DFT (r2SCAN) predicts that 4H-SiC (P63mc) with Tl on 1.56% of the Si sites (7.6×10²⁰ cm⁻³) (periodic array of neutral dopants, site beside 4 C (hexagonal), at the undoped r2SCAN lattice, site symmetry 3m, no spin-orbit coupling) (remark: not checked against measurements; another form is close in energy, and other methods may prefer it; its carriers are neither clearly free nor bound; the valence band edge is ill-defined) has a change in energy with doping of the lowest level split from the top of the valence band, for majority spin of -0.208 eV, a majority-spin spectral weight of the lowest VBM sublevel of 37 %, a shift of the second-lowest majority-spin VBM-derived level upon doping of 0.132 eV and a majority-spin spectral weight of the second-lowest level of the split valence band edge of 59 %.

HSE06 on r2SCAN geometries gives InGaZnO₄ (R3m) containing 1.4×10²¹ cm⁻³ of I_O defects (2.78% of O sites) (Ga/Zn layer-ordered crystal, charge-neutral dopants repeated periodically, Ga_1Zn_3-coordinated site, cell at the pristine-host r2SCAN lattice, spin-orbit omitted) (remark: not checked against measurements; the valence band edge is ill-defined) a doping-induced shift of the lowest sublevel of the split valence band edge of -0.239 eV, a share of the valence-band-edge spectral weight in the lowest split level of 41 %, a valence band edge shift due to doping (second split component from the bottom) of 0.270 eV and a Bloch spectral weight of the second level of the split VBM in order of increasing energy of 27 %.

LAK on r2SCAN geometries predicts that cubic SrTiO3 (Pm-3m) with Si on 12.5% of the Ti sites (2.1×10²¹ cm⁻³) (periodic array of neutral dopants, at the undoped r2SCAN lattice, no spin-orbit coupling) (remark: not checked against measurements) has a doping-induced shift of the lowest sublevel of the split valence band edge of 0.003 eV, a share of the valence-band-edge spectral weight in the lowest split level of 22 %, a valence band edge shift due to doping (second split component from the bottom) of 0.160 eV and a Bloch spectral weight of the second level of the split VBM in order of increasing energy of 76 %.

TASK on r2SCAN geometries predicts that Br-doped ZnO (P63mc, 1.39% of O sites substituted, 5.9×10²⁰ cm⁻³) (neutral dopants on a regular lattice, r2SCAN cell of the dopant-free crystal, SOC off) (remark: not checked against measurements) has a doping-induced shift of the lowest sublevel of the split valence band edge of -0.246 eV, a share of the valence-band-edge spectral weight in the lowest split level of 8 %, a valence band edge shift due to doping (second split component from the bottom) of 0.022 eV and a Bloch spectral weight of the second level of the split VBM in order of increasing energy of 87 %.

TASK on r2SCAN geometries predicts that the P63mc phase of GaN incorporating 1.2×10²¹ Ca atoms per cm³ in place of 2.78% of its Ga atoms (neutral dopants on a regular lattice, r2SCAN cell of the dopant-free crystal, SOC off) (remark: not checked against measurements; its carriers are neither clearly free nor bound; the valence band edge is ill-defined) has a ΔE on doping, lowest split VBM level (minority spin) of -0.115 eV, a minority-spin spectral weight of the lowest level of the split valence band edge of 46 %, a minority-spin VB edge shift (doped − undoped), second-lowest split level of 0.167 eV and a minority-spin spectral weight carried by the second-lowest level arising from the splitting of the valence band maximum (VBM) of 50 %.

DFT (r2SCAN) predicts that orthorhombic MgZnO₂ (Pmc2₁) doped with In at 3.12% of the Mg sites, i.e. 6.6×10²⁰ In per cm³ (ordered alloy supercell, periodic charge-neutral doping, pristine r2SCAN lattice constants, SOC not included) (remark: not checked against measurements) has a doping-induced shift of the lowest sublevel of the split valence band edge of -0.044 eV, a share of the valence-band-edge spectral weight in the lowest split level of 20 %, a valence band edge shift due to doping (second split component from the bottom) of -0.002 eV and a Bloch spectral weight of the second level of the split VBM in order of increasing energy of 75 %.

HSE06 on r2SCAN geometries predicts that B-doped In₂O₃ (Ia-3, 9.5×10²⁰ cm⁻³, 3.12% of In sites substituted) (r2SCAN cell dimensions of the dopant-free crystal, periodic neutral dopants on 6-coordinate sites with O ligands, local point group 1, spin-orbit effects excluded) (remark: not checked against measurements; another form is close in energy, and other methods may prefer it) has a doping-induced shift of the lowest sublevel of the split valence band edge of -0.167 eV, a share of the valence-band-edge spectral weight in the lowest split level of 34 %, a valence band edge shift due to doping (second split component from the bottom) of 0.099 eV, a Bloch spectral weight of the second level of the split VBM in order of increasing energy of 38 %, a doping-induced shift of the third-lowest level into which the valence band edge splits of 0.233 eV and a spectral weight of the third-lowest VBM-derived level of 9 %.

HSE06 on r2SCAN geometries predicts that anatase-phase TiO₂ (space group I41/amd) with 6.25% of the Ti atoms replaced by Ce (1.8×10²¹ cm⁻³) (neutral dopants on a regular lattice, r2SCAN cell of the dopant-free crystal, SOC off) (remark: not checked against measurements) has a doping-induced shift of the lowest sublevel of the split valence band edge of -0.418 eV, a share of the valence-band-edge spectral weight in the lowest split level of 9 %, a valence band edge shift due to doping (second split component from the bottom) of -0.077 eV, a Bloch spectral weight of the second level of the split VBM in order of increasing energy of 19 %, a doping-induced shift of the third-lowest level into which the valence band edge splits of 0.035 eV and a spectral weight of the third-lowest VBM-derived level of 62 %.

TASK on r2SCAN geometries gives Si3Ge (P-4m2) with Zn on 6.25% of the Ge sites (7.5×10²⁰ cm⁻³) (ordered alloy, periodic array of neutral dopants, at the undoped r2SCAN lattice, no spin-orbit coupling) (remark: not checked against measurements) a doping-induced shift of the lowest sublevel of the split valence band edge of -0.798 eV, a share of the valence-band-edge spectral weight in the lowest split level of 13 %, a valence band edge shift due to doping (second split component from the bottom) of 0.280 eV and a Bloch spectral weight of the second level of the split VBM in order of increasing energy of 86 %.